First-principles data

| Compound | Space group | Theory | Shear modulus [GPa] | Young's modulus [GPa] | experimental value |
|---|---|---|---|---|---|
| K2Fe2VO9P | C2/m, No. 12 | r2SCAN+U | 21 | 52 | - |
| Tc2SrK2O5F2 | P4/nmm, No. 129 | DFT (r2SCAN) | 55 | 142 | - |
| Fe8Zn3CuO16 | P-4m2, No. 115 | r2SCAN+U | 72 | 190 | - |
| Ta4O5 | I41/amd | DFT (r2SCAN) | 128 | 326 | - |
| Ta5B2As | I4/mcm, No. 140 | DFT (r2SCAN) | 168.2 | 414 | - |
| 3C-SiC | F-43m, No. 216 | r2SCAN+rVV10 | 203 | 470 | shear modulus 191 GPa (β), Young's modulus 440 GPa (polycrystal, CVD, over 99.99% dense) |
| bixbyite-type Ti2O3 | - | r2SCAN+U | 65 | 175 | Ti2O3 (R-3c): shear modulus 94.5 GPa |
| RuFeO4 | Cmmm, No. 65 | DFT (r2SCAN) | 93 | 242 | - |
| ordered Hf0.5Ti0.5B2 | P6/mmm, No. 191 | DFT (r2SCAN) | 259 | 582 | - |
| Cs2Sr(TeO4)(TeO3) | P3m1 | DFT (r2SCAN) | 12 | 32 | - |
| RbNbO3 | R-3c | DFT (r2SCAN) | 34 | 89 | - |
| Ca2SrO3 | P-3m1, No. 164 | DFT (r2SCAN) | 72 | 176 | - |